DFT results

| crystal | space group | case | functional | total spin magnetic moment of the cell [μB] | max. atomic spin moment m_s [μB] |
|---|---|---|---|---|---|
| ordered In₀.₅GaAl₀.₅O₃ | R3, #146 | neutral vacant aluminum site (Va_Al), 40-atom cell | r²SCAN | 3 | 0.525 |